First-principles data

Q: What does revPBE give for ZrPtSi$_2$ (#51) (remark: doubtful: it includes the strain energy of another functional's geometry)?
A: The E$_{form}$ is -0.64 eV per atom.

Q: What does DFT (r2SCAN) give for Zr3CN (R-3)?
A: The E$_{form}$ is -1.17 eV per atom.

Q: What does LAK give for ZrN (#194) (initially P$\bar{3}$m1)?
A: The E$_{form}$ is -1.79 eV per atom.
Experiment gives ZrN (Fm-3m) a formation enthalpy of -365.5 kJ/mol, or -1.894 eV/atom (298 K).

Q: What does DFT-PBE give for AgNiPCl (R3m) (remark: doubtful: it includes the strain energy of another functional's geometry)?
A: The E$_{form}$ is -0.16 eV per atom.